| Compound | Symmetry | Case | Method | H–Ta bond length at the defect [Å] |
|---|---|---|---|---|
| ordered Hf<sub>0.5</sub>Zr<sub>0.5</sub>O<sub>2</sub> | Pc | substitutional tantalum impurity at the hafnium site neighboring the hydrogen interstitial, polar orthorhombic phase, Hf and Zr in alternate (001) planes, charge 0, C1 symmetry | RPBE at r²SCAN's lattice | 1.798 |